AM05 run on Ca2PbSnO6 (I4/m), P = 6 GPa finished: average electron effective mass = 0.22 m0